Compound	Symmetry	Case	Method	Remark	Result
amorphous SiO2 with 4.1×10¹⁴ OH/cm²	-	reaction MoOF4 → MoOF3* + F* at a full inhibitor layer of acetic acid (bound by AcOH + OH* → C2H3O2* + H2O; 3.4 per nm²), lateral cell area 1.45 nm², under 10 Pa of gas	transition-state theory on r²SCAN+rVV10	not checked against measurements; one patch of a glass that a learned potential made; the product can fall back, so it assumes a further step that takes 1 s; the slab has a lower form; with estimated vibrations	log10(net TOF / s⁻¹) at 250 °C, without competing reactions -17.4; log10(net TOF / s⁻¹) at 400 °C, without competing reactions -16.7; log10(net TOF / s⁻¹) at 550 °C, without competing reactions -16.2
hydroxyl-covered monoclinic HfO2(-111) with OH densities of 2.3 nm⁻² (terminal) and 2.3 nm⁻² (bridging)	-	surface Hf atom (bonded to 6 O, and to O of the adsorbate; 1.6 Å below the adsorbate-free surface's top heavy atom; one of 2 alike) beside the adsorbed product of the step O-MoO2Cl* + H2O → O-MoO2(OH)* + HCl (earlier: MoO2Cl2 binds at O-H and loses Cl as HCl), coverage = 0.76/nm2	r²SCAN on r²SCAN+rVV10 geometries	the product may have lower forms	ground-state QTAIM charge of Hf 2.68 e; q_Bader(Hf) with the core hole (hole charge included) 2.83 e; range of initial-state Hf 4f7/2 core-level shifts among like atoms (max − min) 0.06 eV
Si + Pt system (two neutral atoms in free space)	-	lowest electronic state found, positive when Pt carries the partial positive charge	scalar-relativistic r²SCAN	-	μ at 0.6 Å separation 0.80 D; μ at 0.7 Å separation 1.72 D; μ at 0.8 Å separation 2.11 D; μ at 0.9 Å separation 3.68 D; μ at 1 Å separation -0.50 D; μ at 1.1 Å separation -0.62 D
amorphous In-Ga mixed oxide with a molar In-to-Ga ratio of 3:1	-	Ga atom (neighbours O at 1.82, 1.83 and 1.85 Å; H at 1.63 Å; nearest metal Ga at 3.23 Å; 1.63 Å from the defect) at an O vacancy holding one H (charge +1; as H on metal; the missing O was bonded to 3 In and 1 Ga; nearest metals Ga at 1.7 Å, In at 2.2 Å, In at 2.5 Å, Ga at 3.3 Å and In at 3.4 Å)	r2SCAN	such values missed their lab check; a learned potential made the glass	⁷¹Ga QCC (C_Q) -7.8 MHz; η (EFG) 0.51
4-monolayer MoS2 film in the AbA/BcB/CaC/AbA configuration	-	registry given bottom first, anions in caps	rev-vdW-DF2	not checked against measurements	van der Waals gap between the facing atomic planes of layers 1 and 2 from the bottom 3.018 Å; van der Waals gap between the facing atomic planes of layers 2 and 3 from the bottom 3.017 Å; van der Waals gap between the facing atomic planes of layers 3 and 4 from the bottom 3.019 Å
gaseous Ta(OEt)4	-	name: tetraethoxotantalum	ωB97M-V//ωB97X-D3(BJ)	-	Ta 5d component of the MO emptied upon vertical ionization 60 %; Ta 6s component of the MO emptied upon vertical ionization 22 %; O 2p component of the MO emptied upon vertical ionization 13 %; rms radius of the orbital vacated by ionization without geometry relaxation 1.6 Å
amorphous In-Ga-Zn oxide (In:Ga:Zn = 10:1:1)	-	O atom (bonded to 3 In; 3.08 Å from the defect) at an O vacancy holding two H (charge +2; as one H on metal and a hydroxyl; the missing O was bonded to 3 In and 1 Zn; nearest metals In at 1.9 Å, In at 2.3 Å, Zn at 2.6 Å, In at 2.8 Å and In at 3.4 Å)	r2SCAN	such values missed their lab check; a learned potential made the glass	electric quadrupole coupling constant C_Q of the O-17 nucleus 4.67 MHz; η (EFG) 0.30
(110) NiAl with 1.1 Cl nm⁻² on its terrace	-	etch step *Ni + *Cl → NiCl(g) (the Ni is an adatom, and takes Cl from the terrace), in-plane supercell area: 0.92 nm2	r²SCAN+rVV10	not checked against measurements; another form of the site takes a further ligand with no barrier; the open-shell product is less sure	overall barrier height with desorption, max(Ej − Ei) for state j after state i 3.57 eV
dipolar dissociation (DD) channel e⁻ + TiCl2(OH)2 → Cl⁻ + [TiCl(OH)2]⁺ + e⁻ (gas phase)	-	-	B2GP-PLYP-D3(BJ)//ωB97X-D3(BJ)	not checked against measurements	thermodynamic threshold (T = 0 K) 8.45 eV
gas-phase dissociative ionization e⁻ + TeCl(NMe2) → Te(NMe2) + Cl⁺ + 2 e⁻	-	-	PBE0-D3(BJ)//ωB97X-D3(BJ)	not checked against measurements	thermodynamic threshold (T = 0 K) 15.71 eV
amorphous InGaZnO4 cooled from the melt at 3 K/ps	-	In atom (neighbours O at 2.05, 2.10, 2.16, 2.20 and 2.30 Å; nearest metal Zn at 3.02 Å), defect-free quenched configuration #8	LAK ΔSCF on r²SCAN geometries	not checked against measurements; a learned potential made the glass	In 3d core-level binding energy shift relative to the In average in the defect-free film 0.37 eV
CHCHCHC* + O* → CCHCHC* + OH* on Rh(211)	-	-	r²SCAN+rVV10//rev-vdW-DF2	not checked against measurements; the slab's lower magnetic state isn't used	surface reaction energy ΔE, each adsorbate in its own cell -0.34 eV
F + Re system (two neutral atoms in free space)	-	unrestricted formalism, lowest electronic state obtained	scalar-relativistic r²SCAN	-	N↑ − N↓ at 0.2 Å separation 2; N↑ − N↓ at 0.25 Å separation 2; N↑ − N↓ at 0.3 Å separation 2; N↑ − N↓ at 0.35 Å separation 2; N↑ − N↓ at 0.4 Å separation 2; N↑ − N↓ at 0.45 Å separation 2
clean (111) surface of copper	-	band of the up-and-down vibration of H bonded to three Cu (one mode per cell) at the reacting site after the step aniline → NHPh* + H* (aniline dissociates at a bond to H), slab model with a cell area of 0.9 nm²	PBEsol	not checked against measurements; the product may have lower forms	integrated IR absorption intensity per cell, polarised along the surface normal 1.2 km/mol
tetragonal In	No. 139	body-centred tetragonal structure, in tension along [100], other stresses relaxed	PBEsol	the same calculation in r2SCAN missed its lab check; in r2SCAN the structure is unstable, or nearly so, even before it's strained; so low a stress is rough, and there may be a later peak; the structure may change to another form before the highest stress; the functionals may not fail in the same way; earlier instabilities weren't tested; the crystal gives way abruptly	ideal tensile strength (ITS, first local maximum in true stress) 0.17 GPa
an adlayer of chd on Ru(10-15)	-	1.69 nm² cell, chd: 1,3-cyclohexadiene	optB88-vdW//rev-vdW-DF2	not checked against measurements; at best metastable in rev-vdW-DF2; a forced packing, past saturation	mean energy of adsorption per adsorbed species at 4.1 nm⁻² (more negative = stronger binding, zero = unbound) -1.25 eV
Sr-doped m-ZrO2 (P21/c, 6.25% cation substitution, charge-compensating vacancies at 3.12% of O sites, dopants sequentially filling neighboring cation planes normal to the polar-phase b axis)	-	supercell of Zr30Sr2O62, σij = 0 for all components	r2SCAN	not checked against measurements	total energy difference with respect to the polar Pca2_1 polymorph -21.8 meV per formula unit
the Σ29 (423)[11-2] symmetric tilt grain boundary in fcc Ir	-	-	RPBE	not checked against measurements	work of separation into two free surfaces 3.49 J/m^2
acetylacetone (enol) adsorbed on fluorinated wurtzite ZnO(10-10), with 11.9 F per nm²	-	molecularly adsorbed at 0.75 per nm²	r²SCAN+rVV10 in VASP	not checked against measurements; the surface is metastable, as it has a lower form; at best metastable, as a reacted form is lower in r2SCAN+rVV10; a bond of the surface opens	Ead (negative values indicate attraction to the surface) -1.31 eV
gaseous TeH(SH)	-	name: hydrido(sulfanyl)tellurium	ωB97M-V without VV10//ωB97X-D3(BJ)	-	dipole moment μ 0.98 D
interstitial oxygen in amorphous indium gallium oxide (In:Ga = 2:1)	-	where the defect of charge 0 is a peroxide species, first O coordinated to Ga at 1.98 Å and In at 2.26 Å, second to In at 2.22 and 2.24 Å	HSE06	a learned potential made the glass; not checked against measurements, and a related check on crystals missed; one site in one model	(0/-2) defect level above the top of the valence band 1.65 eV
β-Si3N4(0001) surface terminated with 6.0 OH nm⁻² and 6.0 NH nm⁻²	-	reaction O-H* + Hf(NMe2)4 → O-Hf(NMe2)3* + HNMe2 (Hf(NMe2)4 = tetrakis(dimethylamido)hafnium) at a full inhibitor layer of bis(dimethylamino)dimethylsilane (bound by SiMe2(NMe2)2 + H* → SiC4H12N* + C2H7N; 2.0 per nm²), less one molecule per cell,, 1.50 nm² periodic slab model	HSE06-D3(BJ)//r²SCAN+rVV10	not checked against measurements; the slab has a lower form	reaction energy to the adsorbed products, relative to the separated reactants -1.75 eV
cubic BeTe	No. 216	extrinsic SF on (111)	PBEsol on r²SCAN geometries	-	electron potential-energy step across the fault, towards the cation face -0.046 eV
Si(110) covered with hydrogen except at the reacting site	-	band of the Si-H stretch of SiH bonded to Ge and two Si (one mode per cell) at the reacting site before the step GeH3* → GeH* + H2(g) (at two bonded surface atoms (Ge-GeH3 and Ge-H)), slab model with a cell area of 1.3 nm²	PBEsol	not checked against measurements	integrated IR absorption intensity per cell, polarised along the surface normal 7.2 km/mol